Calculated properties

1. 2-atom palladium nucleus on the clean RuAl(110) surface, most stable structure located, not reacted with the substrate: r²SCAN+rVV10 (remark: this method missed its lab check; the program warned about an electronic state; the slab's magnetism may be an artefact) Eb/n relative to isolated adatoms (positive = attractive) 0.04 eV, ΔE for detaching one adatom to infinite separation on the surface 0.09 eV, per-atom atomization energy of the supported cluster, to free atoms and the bare surface 4.35 eV
2. a 2-atom Zn cluster on monolayer MoTe2, lowest form found, unreacted with the surface: HSE06+D3(BJ)//r²SCAN+rVV10 (remark: the same calculation in r2SCAN+rVV10 missed its lab check) Eb/n relative to isolated adatoms (positive = attractive) -0.06 eV, ΔE for detaching one adatom to infinite separation on the surface -0.11 eV, per-atom atomization energy of the supported cluster, to free atoms and the bare surface 0.42 eV
3. 3-atom niobium nucleus on the clean ZrN(100) surface, most stable structure located, not reacted with the substrate: RPBE (remark: the same calculation in r2SCAN+rVV10 missed its lab check) Eb/n relative to isolated adatoms (positive = attractive) 1.11 eV, ΔE for detaching one adatom to infinite separation on the surface 1.27 eV, per-atom energy with the bulk metal as zero 1.86 eV, per-atom atomization energy of the supported cluster, to free atoms and the bare surface 4.53 eV
4. Bi3 cluster on Ag(111), most stable structure located, not reacted with the substrate: PBEsol (remark: the same calculation in r2SCAN+rVV10 missed its lab check) Eb/n relative to isolated adatoms (positive = attractive) 0.44 eV, ΔE for detaching one adatom to infinite separation on the surface 0.89 eV, per-atom atomization energy of the supported cluster, to free atoms and the bare surface 3.24 eV
5. 3-atom indium nucleus on the clean GaAs(110) surface, most stable structure located, not reacted with the substrate: r²SCAN+rVV10 (remark: this method missed its lab check; the flat form isn't level) Eb/n relative to isolated adatoms (positive = attractive) 0.23 eV, ΔE for detaching one adatom to infinite separation on the surface 0.43 eV, per-atom atomization energy of the supported cluster, to free atoms and the bare surface 2.30 eV
6. Cu cluster with 2 atoms on θ-TaN(0001), the next N sites being fully occupied by NH, most stable structure located, not reacted with the substrate: r²SCAN+rVV10 (remark: this method missed its lab check; the program warned about an electronic state; the slab's magnetism may be an artefact; an idealized termination) Eb/n relative to isolated adatoms (positive = attractive) 0.09 eV, ΔE for detaching one adatom to infinite separation on the surface 0.17 eV
7. a 5-atom Pd cluster on Rh(111), lowest form found, unreacted with the surface: r²SCAN+rVV10 (remark: this method missed its lab check; the program warned about an electronic state; the slab's magnetism may be an artefact) Eb/n relative to isolated adatoms (positive = attractive) 0.40 eV, per-atom atomization energy of the supported cluster, to free atoms and the bare surface 4.11 eV, fragmentation energy into adsorbed clusters of 3 and 2 atoms 0.89 eV
8. Fe_5 on low-temperature (α) cristobalite SiO2(101), 4.9 F·nm⁻², most stable structure located, not reacted with the substrate: rev-vdW-DF2 (remark: the same calculation in r2SCAN+rVV10 missed its lab check; rests on an intact structure that is metastable against reacting with the surface) Eb/n relative to isolated adatoms (positive = attractive) 2.42 eV, ΔE for detaching one adatom to infinite separation on the surface 3.27 eV, per-atom energy with the bulk metal as zero 2.45 eV, per-atom atomization energy of the supported cluster, to free atoms and the bare surface 2.58 eV, fragmentation energy into adsorbed clusters of 3 and 2 atoms 4.22 eV
9. Al_6 on unpassivated Ge(100) p(2×2) (buckled-dimer reconstruction), most stable structure located, not reacted with the substrate: rev-vdW-DF2 (remark: the same calculation in r2SCAN+rVV10 missed its lab check; may include a change of the surface itself; the intact adatom is only metastable; a larger cell may hold a lower, longer shape; the flat form isn't level) Eb/n relative to isolated adatoms (positive = attractive) 0.50 eV
10. a 2-atom Al cluster on bare C54-TiSi2(001), lowest form found, unreacted with the surface: RPBE (remark: the same calculation in r2SCAN+rVV10 missed its lab check; rests on an intact structure that is metastable against reacting with the surface; the thin slab distorts; the surface is metastable, as it has a lower form) Eb/n relative to isolated adatoms (positive = attractive) 0.32 eV, ΔE for detaching one adatom to infinite separation on the surface 0.64 eV
11. a 3-atom Au cluster on Mo(110), with half a layer of O in threefold hollows (2×1), lowest form found, unreacted with the surface: r²SCAN+rVV10 (remark: this method missed its lab check) Eb/n relative to isolated adatoms (positive = attractive) 0.18 eV, ΔE for detaching one adatom to infinite separation on the surface 0.35 eV, per-atom energy with the bulk metal as zero 0.30 eV, per-atom atomization energy of the supported cluster, to free atoms and the bare surface 3.52 eV
12. Cu_6 on unpassivated Si(100) p(2×2) (buckled-dimer reconstruction), most stable structure located, not reacted with the substrate: rev-vdW-DF2 (remark: the same calculation in r2SCAN+rVV10 missed its lab check; may include a change of the surface itself; an atom lies within the surface; includes the cost of raising sunken adatoms to the surface; the intact adatom is only metastable) Eb/n relative to isolated adatoms (positive = attractive) 0.29 eV
13. a 4-atom Fe cluster on bare wurtzite ZnO(10-10), lowest form found, unreacted with the surface: PBEsol (remark: the same calculation in r2SCAN+rVV10 missed its lab check; the flat form isn't level) Eb/n relative to isolated adatoms (positive = attractive) 1.19 eV, per-atom energy with the bulk metal as zero 1.90 eV, per-atom atomization energy of the supported cluster, to free atoms and the bare surface 3.75 eV
14. 6-atom silver nucleus on the clean RuO2(110) surface, most stable structure located, not reacted with the substrate: r²SCAN+rVV10 (remark: this method missed its lab check; the slab's magnetism may be an artefact) Eb/n relative to isolated adatoms (positive = attractive) 0.86 eV, ΔE for detaching one adatom to infinite separation on the surface 0.97 eV, per-atom energy with the bulk metal as zero 0.60 eV, per-atom atomization energy of the supported cluster, to free atoms and the bare surface 2.58 eV, fragmentation energy into adsorbed clusters of 4 and 2 atoms 0.82 eV, fragmentation energy into adsorbed clusters of 3 and 3 atoms 0.83 eV
15. cluster of 5 W atoms on the clean β-Si3N4(0001) surface, most stable structure located, not reacted with the substrate: rev-vdW-DF2 (remark: the same calculation in r2SCAN+rVV10 missed its lab check; the intact adatom is only metastable; the surface is metastable, as it has a lower form; the flat form isn't level) Eb/n relative to isolated adatoms (positive = attractive) 0.04 eV, ΔE for detaching one adatom to infinite separation on the surface -0.29 eV
16. cluster of 5 Zn atoms on a 1L h-BN sheet, most stable structure located, not reacted with the substrate: PBEsol (remark: the same calculation in r2SCAN+rVV10 missed its lab check; a larger cell may hold a lower, longer shape) Eb/n relative to isolated adatoms (positive = attractive) 0.36 eV, ΔE for detaching one adatom to infinite separation on the surface 0.32 eV, per-atom energy with the bulk metal as zero 1.17 eV, per-atom atomization energy of the supported cluster, to free atoms and the bare surface 0.41 eV, fragmentation energy into adsorbed clusters of 3 and 2 atoms 1.09 eV